Formula, Case, Method, Remark, Result
"isolated Al atom on substrate-free 1H-WS2 single layer with a through-thickness S divacancy, one S atom missing from each face at the same lateral site", at the saddle point for penetration through the sheet, r2SCAN+rVV10, -, out-of-plane distance from the center plane of the sheet 0.00 angstrom; atoms-in-molecules (AIM) charge on Al 1.65 e; local magnetic moment on the Al atom from Hirshfeld partitioning 0.09 Bohr magnetons; net spin moment 1 Bohr magnetons; minimum Al–W separation 2.40 angstrom; structural deformation energy of the sheet 5.50 eV
lone Hf atom on a substrate-free pristine 1T-PtS2 single layer, at the saddle point for penetration through the sheet, r2SCAN+rVV10, -, out-of-plane distance from the center plane of the sheet 0.00 angstrom; atoms-in-molecules (AIM) charge on Hf 2.16 e; local magnetic moment on the Hf atom from Hirshfeld partitioning 0.00 Bohr magnetons; net spin moment 0 Bohr magnetons; minimum Hf–S separation 2.45 angstrom; minimum Hf–Pt separation 2.55 angstrom
one Al atom on a free-standing pristine MoTe2 monolayer with the trigonal prismatic 1H structure, at the saddle point for penetration through the sheet, r2SCAN+rVV10, -, out-of-plane distance from the center plane of the sheet 2.23 angstrom; atoms-in-molecules (AIM) charge on Al 1.66 e; local magnetic moment on the Al atom from Hirshfeld partitioning 0.30 Bohr magnetons; net spin moment 1 Bohr magnetons; minimum Al–Te separation 2.46 angstrom; minimum Al–Mo separation 2.55 angstrom
lone Sn atom on free-standing graphene with a six-atom hole made by deleting a single ring, where the adatom comes to rest, r2SCAN+rVV10, this method missed its lab check, out-of-plane distance from the center plane of the sheet 0.01 angstrom
one Cr atom on free-standing graphene with a divacancy, at the transition state for passing through, r2SCAN+rVV10, -, out-of-plane distance from the center plane of the sheet 0.00 angstrom; atoms-in-molecules (AIM) charge on Cr 1.38 e; local magnetic moment on the Cr atom from Hirshfeld partitioning 2.35 Bohr magnetons; net spin moment 2 Bohr magnetons; minimum Cr–C separation 1.83 angstrom; structural deformation energy of the sheet 2.42 eV
one Pd atom on free-standing graphene with a divacancy whose 4 rim atoms are alternately substituted by N and O, at the saddle point for penetration through the sheet, r2SCAN+rVV10, -, out-of-plane distance from the center plane of the sheet 1.15 angstrom; atoms-in-molecules (AIM) charge on Pd 0.58 e; minimum Pd–N separation 2.05 angstrom; structural deformation energy of the sheet 0.34 eV
lone Cu atom on a substrate-free pristine 1T-TiS2 single layer, at the saddle point for penetration through the sheet, r2SCAN+rVV10, -, out-of-plane distance from the center plane of the sheet 0.00 angstrom; atoms-in-molecules (AIM) charge on Cu 0.34 e; local magnetic moment on the Cu atom from Hirshfeld partitioning 0.01 Bohr magnetons; net spin moment 1 Bohr magnetons; minimum Cu–S separation 2.17 angstrom; minimum Cu–Ti separation 2.40 angstrom
one Na atom on a free-standing pristine TaS2 monolayer with the trigonal prismatic 1H structure, where the adatom comes to rest, rev-vdW-DF2, the same calculation in r2SCAN+rVV10 missed its lab check, out-of-plane distance from the center plane of the sheet 3.54 angstrom
one Mn atom on a suspended graphene membrane with a four-atom pore made by removing one C and the three atoms bonded to it, where the adatom comes to rest, r2SCAN+rVV10, this method missed its lab check, out-of-plane distance from the center plane of the sheet 0.00 angstrom
single Ru atom on suspended graphene with a hexavacancy (one C6 ring missing) whose 6 rim atoms are each saturated with one F, where the adatom comes to rest, r2SCAN+rVV10, this method missed its lab check, out-of-plane distance from the center plane of the sheet 1.87 angstrom
lone Al atom on a substrate-free pristine 1T-PtSe2 single layer, at the saddle point for penetration through the sheet, r2SCAN+rVV10, -, out-of-plane distance from the center plane of the sheet 0.07 angstrom; atoms-in-molecules (AIM) charge on Al 2.26 e; local magnetic moment on the Al atom from Hirshfeld partitioning 0.02 Bohr magnetons; net spin moment 1 Bohr magnetons; minimum Al–Pt separation 2.28 angstrom; minimum Al–Se separation 2.36 angstrom
single In atom on freestanding 1T-PtS2 monolayer with two S vacancies at nearest sites on opposite faces, at the saddle point for penetration through the sheet, r2SCAN+rVV10, -, out-of-plane distance from the center plane of the sheet 1.23 angstrom; atoms-in-molecules (AIM) charge on In 0.96 e; local magnetic moment on the In atom from Hirshfeld partitioning 0.01 Bohr magnetons; net spin moment 1 Bohr magnetons; minimum In–Pt separation 2.57 angstrom; structural deformation energy of the sheet 2.29 eV
one Se atom on free-standing graphene with a single C vacancy, at the transition state for passing through, r2SCAN+rVV10, -, vertical distance from the central plane of the sheet 0.21 angstrom; partial charge on Se (Bader) 0.65 e; magnetic moment in the PAW sphere of Se 0.00 μB; shortest distance between the guest Se and the C atoms of the sheet 1.76 angstrom; maximum displacement magnitude u_max among sheet atoms 0.87 angstrom; energy penalty for distortion of the host sheet 2.24 eV
one He atom on free-standing monolayer h-BN with a triangular nine-atom hole (six B and three N) whose 9 rim atoms each carry one H, at the transition state for passing through, r2SCAN+rVV10, -, "vertical distance from the central plane of the sheet 0.00 angstrom; in-plane distance from the defect centre 0.41 angstrom; partial charge on He (Bader) -0.01 e; shortest distance between the guest He and the H atoms of the sheet 2.33 angstrom; shortest distance between the guest He and the N atoms of the sheet 3.06 angstrom; pore expansion ⟨Δr∥⟩ (mean in-plane displacement of the nearest atoms, positive away from the guest) 0.02 angstrom"
"one Zn atom on free-standing monolayer 1H-MoSe2 with two Se vacancies, one in each face and as close as they can be", where it lands, r2SCAN+rVV10, this method missed its lab check, out-of-plane distance from the center plane of the sheet 1.89 angstrom
Ti adatom on free-standing 1H-MoS2 monolayer with a θ = 21.8° 5-7 tilt GB featuring S-S bonds, where the adatom comes to rest, r2SCAN+rVV10, this method missed its lab check, out-of-plane distance from the center plane of the sheet 0.00 angstrom
"Zr adatom on a free-standing graphene sheet with a C monovacancy edged by 3 N dopants, one on each rim site", where the adatom comes to rest, r2SCAN+rVV10, this method missed its lab check, out-of-plane distance from the center plane of the sheet 1.28 angstrom
Ir adatom on free-standing graphene with a 21.8° tilt grain boundary of pentagon-heptagon pairs, where the adatom comes to rest, r2SCAN+rVV10, this method missed its lab check, out-of-plane distance from the center plane of the sheet 1.84 angstrom
"one Pd atom on free-standing monolayer 1T-TiS2 with two S vacancies, one in each face and as close as they can be", at its deepest site, r2SCAN+rVV10, -, out-of-plane distance from the center plane of the sheet 1.73 angstrom; atoms-in-molecules (AIM) charge on Pd 0.00 e; minimum Pd–S separation 2.37 angstrom; minimum Pd–Ti separation 2.56 angstrom
single Cs atom on free-standing monolayer 1H-MoS2 with a V_MoS6 vacancy complex (one Mo and its six S neighbours missing), where the adatom comes to rest, r2SCAN+rVV10, this method missed its lab check, out-of-plane distance from the center plane of the sheet 3.00 angstrom
"Pd adatom on freestanding pristine h-BN monolayer, biaxially stretched by 6%", where the adatom comes to rest, r2SCAN+rVV10, this method missed its lab check, out-of-plane distance from the center plane of the sheet 2.00 angstrom
lone Re atom on a substrate-free pristine 1T-HfSe2 single layer, at the saddle point for penetration through the sheet, r2SCAN+rVV10, -, out-of-plane distance from the center plane of the sheet 0.49 angstrom; atoms-in-molecules (AIM) charge on Re -0.09 e; local magnetic moment on the Re atom from Hirshfeld partitioning 0.52 Bohr magnetons; net spin moment 1 Bohr magnetons; minimum Re–Se separation 2.48 angstrom; minimum Re–Hf separation 2.52 angstrom
lone Li atom on a substrate-free pristine 1T-HfS2 single layer, where the adatom comes to rest, r2SCAN+rVV10, this method missed its lab check, out-of-plane distance from the center plane of the sheet 2.69 angstrom
"one Mo atom on free-standing graphene with a single C vacancy, at 6% biaxial tension", at the transition state for passing through, r2SCAN+rVV10, -, out-of-plane distance from the center plane of the sheet 0.00 angstrom; atoms-in-molecules (AIM) charge on Mo 1.25 e; local magnetic moment on the Mo atom from Hirshfeld partitioning 1.92 Bohr magnetons; net spin moment 2 Bohr magnetons; minimum Mo–C separation 1.88 angstrom; structural deformation energy of the sheet 0.67 eV
one Ne atom on free-standing graphene with a six-atom hole (one ring), at the transition state for permeation, r2SCAN+rVV10, -, "vertical distance from the central plane of the sheet 0.04 angstrom; in-plane distance from the defect centre 0.00 angstrom; partial charge on Ne (Bader) -0.04 e; shortest distance between the guest Ne and the C atoms of the sheet 2.93 angstrom; pore expansion ⟨Δr∥⟩ (mean in-plane displacement of the nearest atoms, positive away from the guest) 0.01 angstrom; maximum displacement magnitude u_max among sheet atoms 0.01 angstrom"
lone Ne atom on a single substrate-free layer of pristine 2D h-BN, at the transition state for permeation, r2SCAN+rVV10, bonds of the sheet break open, "vertical distance from the central plane of the sheet 0.15 angstrom; partial charge on Ne (Bader) -0.06 e; shortest distance between the guest Ne and the B atoms of the sheet 1.58 angstrom; pore expansion ⟨Δr∥⟩ (mean in-plane displacement of the nearest atoms, positive away from the guest) 0.52 angstrom; maximum displacement magnitude u_max among sheet atoms 1.87 angstrom; energy penalty for distortion of the host sheet 8.99 eV"
one Hf atom on free-standing pristine monolayer GaS, at its deepest site, r2SCAN+rVV10, a lower state that displaces an atom of the sheet isn't counted, out-of-plane distance from the center plane of the sheet 1.79 angstrom; atoms-in-molecules (AIM) charge on Hf 1.69 e; local magnetic moment on the Hf atom from Hirshfeld partitioning 0.00 Bohr magnetons; net spin moment 0 Bohr magnetons; minimum Hf–S separation 2.34 angstrom; minimum Hf–Ga separation 2.49 angstrom
"Ir adatom on freestanding pristine h-BN monolayer, biaxially stretched by 6%", at the saddle point for penetration through the sheet, r2SCAN+rVV10, -, out-of-plane distance from the center plane of the sheet 0.29 angstrom; atoms-in-molecules (AIM) charge on Ir -0.15 e; local magnetic moment on the Ir atom from Hirshfeld partitioning 0.67 Bohr magnetons; net spin moment 1 Bohr magnetons; minimum Ir–B separation 1.88 angstrom; minimum Ir–N separation 1.92 angstrom
single Bi atom on unsupported 1H-phase WS2 monolayer with one W atom removed, where the adatom comes to rest, r2SCAN+rVV10, this method missed its lab check, out-of-plane distance from the center plane of the sheet 2.77 angstrom
"Ni adatom on freestanding pristine h-BN monolayer, biaxially stretched by 6%", where the adatom comes to rest, r2SCAN+rVV10, this method missed its lab check, out-of-plane distance from the center plane of the sheet 1.72 angstrom
"isolated Li atom on substrate-free 1H-WSe2 single layer with a through-thickness Se divacancy, one Se atom missing from each face at the same lateral site", at the saddle point for penetration through the sheet, r2SCAN+rVV10, the path crosses beside the opening, out-of-plane distance from the center plane of the sheet 0.35 angstrom; atoms-in-molecules (AIM) charge on Li 0.80 e; local magnetic moment on the Li atom from Hirshfeld partitioning 0.04 Bohr magnetons; net spin moment 1 Bohr magnetons; minimum Li–W separation 2.27 angstrom; minimum Li–Se separation 2.31 angstrom
lone Sb atom on a substrate-free pristine 1T-SnS2 single layer, where the adatom comes to rest, r2SCAN+rVV10, this method missed its lab check, out-of-plane distance from the center plane of the sheet 3.17 angstrom